DFT results

Mg-Ni-Ga compound Mg₄Ni₂Ga₃ (C2/m) / r2SCAN / interband ε2 (3 eV): 17 / interband ε2 (5 eV): 5.4
Hf-Ir-Cu compound Hf₂IrCu (P4/mmm) / r2SCAN / interband ε2 (3 eV): 10 / interband ε2 (5 eV): 14
CaAg12 (I4/mmm) / r2SCAN / interband ε2 (3 eV): 1.3 / interband ε2 (5 eV): 4.1
calcium rhodium gallium germanide (CaRh₂GaGe) (P4/nmm) / r2SCAN / interband ε2 (0.5 eV): 51 / interband ε2 (0.75 eV): 65 / interband ε2 (1 eV): 40 / interband ε2 (1.25 eV): 25 / interband ε2 (1.5 eV): 23 / interband ε2 (2 eV): 16
Pd-Au-Sn compound Pd₂AuSn₄ (C2/m) / r2SCAN / interband ε2 (3 eV): 11 / interband ε2 (5 eV): 5.2
calcium lanthanum copper silicide (CaLaCu₂Si₂) (P3̄m1) / r2SCAN / interband ε2 (0.5 eV): 35 / interband ε2 (0.75 eV): 40 / interband ε2 (1 eV): 31 / interband ε2 (1.25 eV): 21 / interband ε2 (1.5 eV): 18 / interband ε2 (2 eV): 11
Zr-Pd-Ag compound ZrPd₂Ag (Pmmn) / r2SCAN / interband ε2 (3 eV): 17 / interband ε2 (5 eV): 10
scandium ruthenium rhodium silicide (ScRuRhSi) (F4̄3m) / r2SCAN / interband ε2 (3 eV): 12 / interband ε2 (5 eV): 20
Nb-V-Fe compound NbVFe (Imma) / r2SCAN / interband ε2 (0.5 eV): 53 / interband ε2 (0.75 eV): 44 / interband ε2 (1 eV): 44 / interband ε2 (1.25 eV): 41 / interband ε2 (1.5 eV): 36 / interband ε2 (2 eV): 37
Mo₂C (dimolybdenum carbide) (R3̄m) / r2SCAN / interband ε2 (0.5 eV): 40 / interband ε2 (0.75 eV): 32 / interband ε2 (1 eV): 28 / interband ε2 (1.25 eV): 24 / interband ε2 (1.5 eV): 29 / interband ε2 (2 eV): 16
Ca-Mg-Al compound Ca₅Mg₂Al (Pbam) / r2SCAN / interband ε2 (3 eV): 3.8 / interband ε2 (5 eV): 2.8
Ta-Mo-Ir compound Ta₂MoIr (P4/mmm) / r2SCAN / interband ε2 (0.5 eV): 42 / interband ε2 (0.75 eV): 27 / interband ε2 (1 eV): 25 / interband ε2 (1.25 eV): 29 / interband ε2 (1.5 eV): 26 / interband ε2 (2 eV): 51
calcium rhodium antimonide (CaRh₄Sb₂) (P4₂/mnm) / r2SCAN / interband ε2 (3 eV): 11 / interband ε2 (5 eV): 5.6
Mg-Zn compound MgZn₃ (R3̄m) / r2SCAN / interband ε2 (3 eV): 12 / interband ε2 (5 eV): 2.1
Y-Ni-Zn compound Y₂Ni₂Zn (Immm) / r2SCAN / interband ε2 (3 eV): 13 / interband ε2 (5 eV): 4.7
SrAgAlSn2 (I-4m2) / r2SCAN / interband ε2 (0.5 eV): 37 / interband ε2 (0.75 eV): 22 / interband ε2 (1 eV): 16 / interband ε2 (1.25 eV): 18 / interband ε2 (1.5 eV): 25 / interband ε2 (2 eV): 26
yttrium indium telluride (Y₆InTe₅) (C2/m) / r²SCAN+rVV10 / interband ε2 (3 eV): 4.7 / interband ε2 (5 eV): 8.1
Ga-Al compound Ga₃Al₄ (Immm) / r2SCAN / interband ε2 (0.5 eV): 125 / interband ε2 (0.75 eV): 67 / interband ε2 (1 eV): 52 / interband ε2 (1.25 eV): 51 / interband ε2 (1.5 eV): 37 / interband ε2 (2 eV): 20
In-Ga compound InGa₆ (P4/nbm) / r2SCAN / interband ε2 (0.5 eV): 201 / interband ε2 (0.75 eV): 158 / interband ε2 (1 eV): 108 / interband ε2 (1.25 eV): 99 / interband ε2 (1.5 eV): 67 / interband ε2 (2 eV): 32
As1 Ca1 Hf1 P1 (R3m) / r2SCAN / interband ε2 (0.5 eV): 1.7 / interband ε2 (0.75 eV): 0.37 / interband ε2 (1 eV): 1.8 / interband ε2 (1.25 eV): 15 / interband ε2 (1.5 eV): 20 / interband ε2 (2 eV): 16
La-Ti-Ta-Ir compound LaTiTaIr₂ (I4̄m2) / r2SCAN / interband ε2 (0.5 eV): 37 / interband ε2 (0.75 eV): 29 / interband ε2 (1 eV): 24 / interband ε2 (1.25 eV): 22 / interband ε2 (1.5 eV): 22 / interband ε2 (2 eV): 21
Ru-In-Sn compound RuInSn (P4/nmm) / r2SCAN / interband ε2 (0.5 eV): 0.26 / interband ε2 (0.75 eV): 0.82 / interband ε2 (1 eV): 4.0 / interband ε2 (1.25 eV): 9.6 / interband ε2 (1.5 eV): 14 / interband ε2 (2 eV): 15
palladium zinc sulfide (Pd₈Zn₂S) (Immm) / r2SCAN / interband ε2 (0.5 eV): 61 / interband ε2 (0.75 eV): 48 / interband ε2 (1 eV): 40 / interband ε2 (1.25 eV): 29 / interband ε2 (1.5 eV): 25 / interband ε2 (2 eV): 22
W-Ni-Ru compound W₂Ni₆Ru (C2/m) / r2SCAN / interband ε2 (0.5 eV): 103 / interband ε2 (0.75 eV): 72 / interband ε2 (1 eV): 61 / interband ε2 (1.25 eV): 48 / interband ε2 (1.5 eV): 43 / interband ε2 (2 eV): 39